According to HSE06, N_O in ZnO (charge +2, spin 1/2, about Cs symmetry, nucleus: Zn with 2 O at 1.91 Å, 1 N at 1.93 Å and 2 Zn at 2.75 Å, 1.93 Å from the atom with the most spin) (remark: this charge is never the stable one; the isotropic part lacks core polarization) has an a_iso(⁶⁷Zn) of -19.8 MHz and a ⁶⁷Zn anisotropic hyperfine constant b (A∥ = a + 2b) of -0.92 MHz.

At the DD-PBE0 on HSE06 geometries level, interstitial F in InGaZnO4 [P2/m] (Ga and Zn ordered in rows, charge +2, spin 3/2, about Cs symmetry, nucleus: Zn with 5 O at 1.95 to 2.24 Å, 4.98 Å from the atom with the most spin, mean of 2 alike) (remark: the isotropic part lacks core polarization) shows an a_iso(⁶⁷Zn) of -8.57 MHz and a ⁶⁷Zn anisotropic hyperfine constant b (A∥ = a + 2b) of 0.52 MHz.

According to r²SCAN on HSE06 geometries, Zn on Si's site next to interstitial Fe in diamond cubic Si [Fd-3m] (charge -1, spin 3/2, about C3v symmetry, nucleus: Zn with 4 Si at 2.29 to 2.42 Å and 1 Fe at 2.46 Å, part of the defect, 2.46 Å from the atom with the most spin) (remark: the isotropic part lacks core polarization) has an a_iso(⁶⁷Zn) of -1.26 MHz and a ⁶⁷Zn anisotropic hyperfine constant b (A∥ = a + 2b) of -0.65 MHz.